DFT results

r2SCAN predicts that KAu₃Sn₃ in Pmmn, no. 59 has a total magnetic moment per atom of 0.00 μB/atom.

HSE06 predicts that Lu₂WO₆ in P4₂/mnm, no. 136 has a total magnetic moment per atom of 0.00 μB/atom.

r2SCAN gives Ba₃Rh(CN)₃ in P6₃/m, no. 176 a total magnetic moment per atom of 0.00 μB/atom.

HSE06 predicts that CaLaMgTaO₆ in P2₁, no. 4 has a total magnetic moment per atom of 0.00 μB/atom.

r2SCAN+U gives corundum-type gallium(III) oxide a total magnetic moment per atom of 0.00 μB/atom.

r2SCAN+rVV10 predicts that SrPb₂SnTe₄ in P4/mmm, no. 123 has a total magnetic moment per atom of 0.00 μB/atom.

r2SCAN gives BaCdSbF in P4/nmm, no. 129 a total magnetic moment per atom of 0.00 μB/atom.

r2SCAN gives CaFe₂O₄ (calcium ferrite) in Cmcm, no. 63 a total magnetic moment per atom of 0.00 μB/atom.